Simulation summary

K3CrF6 (Fm-3m) was studied in r²SCAN+U, where its mean net atomic charge of K from Bader analysis equals 0.91 e, its mean net atomic charge of Cr from Bader analysis equals 2.04 e and its mean net atomic charge of F from Bader analysis equals -0.79 e.